First-principles data

MgPbSnS3 in P3m1; LDA (remark: doubtful: it includes the strain energy of another functional's geometry); ΔHf -0.85 eV/atom
ordered AgAlSe1.5Te0.5 in C2; PBEsol; ΔHf -0.50 eV/atom